DFT results

When a thin film exposing the (100) face of Ni5 Pd7 (≈11-Å-thick layer) is calculated with HSE06 hybrid DFT, the total magnetic moment per atom is 0.61 μB per atom. When the (110) surface of Al1 Mn2 W1 (space group Fm-3m) (film thickness 4.1 Å) is calculated with DFT (PBEsol), the total magnetic moment per atom is 0.72 μB per atom. We ran HSE06 hybrid DFT on the (100) surface of As2 Ni1 Sr1 Ti1 (space group I-4m2) (film thickness 5.9 Å) and found that its total magnetic moment per atom is 0.25 μB per atom. We ran DFT (PBEsol) on the (110) surface of Pd3 V2 (space group I4/mmm) (film thickness 7.6 Å) and found that its total magnetic moment per atom is 0.26 μB per atom. We ran r2SCAN meta-GGA on the (11-20) surface of SrCoAsO6 (space group P312) (9.7 Å film) and found that its total magnetic moment per atom is 0.22 μB per atom. We ran DFT (PBEsol) on the (010) surface of Fe3Pt2Ni (space group C2/m) (7.9 Å film) and found that its total magnetic moment per atom is 1.71 μB per atom. We ran HSE06 hybrid DFT on CrTi2ZrN4 (space group R3m) and found that its total magnetic moment per atom is 0.27 μB per atom. When the (10-10) surface of Gd1 La2 O3 (space group P-3m1) (film thickness 6.1 Å) is calculated with HSEsol, the total magnetic moment per atom is 1.18 μB per atom. We ran DFT (PBEsol) on the (10-11) surface of Mn (manganese metal) (space group R-3m) (film thickness 10.6 Å) (remark: doubtful) and found that its total magnetic moment per atom is 0.07 μB per atom. We ran DFT (PBEsol) on a thin film exposing the (110) face of Ge1 Mn1 Rh1 Ti1 (≈13-Å-thick layer) and found that its total magnetic moment per atom is 0.19 μB per atom. When the (10-10) surface of Sc2Fe3Al (space group P63/mmc) (12.9 Å film) is calculated with DFT (PBEsol), the total magnetic moment per atom is 0.66 μB per atom. We ran DFT-LDA on a thin film exposing the (11-20) face of Al1 Co1 Cu2 (about 8 Å thick, with tin in place of the outermost aluminum) and found that its total magnetic moment per atom is 0.28 μB per atom. When C1 Co3 Sn1 (space group R-3m) is calculated with r2SCAN meta-GGA, the total magnetic moment per atom is 0.57 μB per atom. We ran HSE06 hybrid DFT on Ag3 Co5 (space group Cmmm) and found that its total magnetic moment per atom is 1.24 μB per atom. When K1 O5 Ru1 Sr2 (space group Immm) is calculated with r2SCAN meta-GGA (remark: not the ground state), the total magnetic moment per atom is 0.33 μB per atom. When the (11-20) surface of Co5 Ni1 Ru1 (space group R3m) (film thickness 6.3 Å) is calculated with DFT (PBEsol), the total magnetic moment per atom is 1.31 μB per atom. We ran HSE12s on the (100) surface of Co1 Si2 Ta1 Zr1 (space group I-4m2) (film thickness 3.8 Å) and found that its total magnetic moment per atom is 0.40 μB per atom. We ran DFT (PBEsol) on MgLa2MnO6 (space group R-3) and found that its total magnetic moment per atom is 0.30 μB per atom. We ran r2SCAN meta-GGA on the (010) surface of F2 Mn1 O1 (space group P21/c) (film thickness 9.8 Å) and found that its total magnetic moment per atom is 1.00 μB per atom. When MgCdCoAs2O8 (space group P1) is calculated with PBEsol+SOC, the total magnetic moment per atom is 0.23 μB per atom. When NbMo3Ir6Co6 (space group Imm2) is calculated with DFT (PBEsol), the total magnetic moment per atom is 0.17 μB per atom. We ran r2SCAN meta-GGA on Au2 Co4 Mn2 N1 (space group I4/mmm) and found that its total magnetic moment per atom is 1.40 μB per atom. We ran DFT-LDA on Fe4 Ga1 V2 W1 (space group Pmmm) (remark: doubtful: the run may have ended in a false, metastable or unconverged electronic or spin state) and found that its total magnetic moment per atom is 0.00 μB per atom. We ran HSEsol on a (10-10) film of Ti2Rh3Cu (about 7 Å thick ({211} on the underlying cubic axes), with Mn for the outermost Cu) and found that its total magnetic moment per atom is 0.33 μB per atom.